Calculated properties

* magnesium titanium trioxide (space group P4mm): rev-vdW-DF2 (remark: doubtful) electron effective mass m* 1.01 m0
* CdLi2STe (space group P3m1), +4.5% biaxial strain in the (0001) plane, other dimensions held: DD-RSH-CAM theoretical E_gap 2.60 eV
* Sc2TlRbSe4 (space group P-6m2): GAM K0 37 GPa
* Pb2RuLiO6 (space group I4/m): DFT (PBEsol) mean atomic volume 11.8 Å³ per atom
* GaCu4Y5 (space group P4/mmm), -1.2% uniaxial strain along [001]: DFT (PBEsol) mean atomic volume 20.3 Å³ per atom
* ScTiNi (space group Pnma): DFT (PBEsol) Debye temperature ΘD from the average sound velocity 369.1 K
* WV2CrN4 (space group P-6m2), -1.5% uniaxial strain along [0001]: DFT (PBEsol) mean atomic volume 8.6 Å³ per atom
* IrSc2Mg (space group P4/mmm): DFT (PBEsol) K0 70 GPa